r2SCAN meta-GGA run on IrO2 (P42/mnm), added Re atom, having taken the site of one Ir, which it pushed off finished: net Bader charge of rhenium = 2.33 e, μ(Re) = 0.74 Bohr magnetons, V_rel = 15.7 Å³, shortest rhenium-oxygen distance = 1.88 angstrom, shortest rhenium-iridium distance = 2.41 angstrom
r2SCAN meta-GGA run on titanium disilicide (TiSi₂) (Cmcm), Re diffusion via vacancies, substituting for Ti, with an Ti vacancy partner, cell setting a < c < b finished: QTAIM charge of Re in the ground-state configuration = -0.45 e, magnetic moment of Re in the lowest-energy state = 0 Bohr magnetons, defect relaxation volume in the ground state = -8.9 Å³, shortest Re–Si interatomic distance in the most stable configuration = 2.57 angstrom
r2SCAN meta-GGA run on interstitial Re in amorphous TaC, relaxation started from the biggest holes in the network, averaged over sites (remark: a learned potential made the glass) finished: Bader partial charge of rhenium at the transition state of the lowest-activation-energy hop = 0.19 e, VB(Re) at the TS of the lowest-Ea hop = 16.9 Å³, magnetic moment of Re at the saddle point of the lowest-barrier hop = 0 Bohr magnetons, distance from Re to its nearest atom at the easiest hop's saddle = 2.08 angstrom
r2SCAN meta-GGA run on molybdenum disilicide (MoSi₂) (I4/mmm), cleavage fracture on a (001) plane decorated with Re_Mo substitutional defects, C11b structure, 2.44 Re per nm² or 1 per 4 primitive cells of the plane, neutral cell, cut between atomic planes 1.33 Å apart, with Si outermost on both sides, with Re in the crystal before cleaving finished: net Bader charge of rhenium = -0.76 e, shortest rhenium-silicon distance = 2.609 angstrom, elongation along the sheet normal = -0.04 angstrom
r2SCAN meta-GGA run on molybdenum monocarbide (MoC) (P-6m2), interstitial Re diffusion finished: QTAIM charge of Re in the ground-state configuration = 0.85 e, magnetic moment of Re in the lowest-energy state = 0 Bohr magnetons, defect relaxation volume in the ground state = 18.6 Å³, shortest Re–C interatomic distance in the most stable configuration = 2.04 angstrom, shortest Re–Mo interatomic distance in the most stable configuration = 2.33 angstrom
r2SCAN meta-GGA run on molybdenite (molybdenum disulfide) (P6₃/mmc), Mo vacancy adjacent to a Re atom occupying a Mo lattice site, 2H polytype, at the measured lattice, charge -1, atom: Re with 6 S at 2.36 to 2.39 Å, part of the defect finished: ground-state partial charge on rhenium from Bader analysis = 0.86 e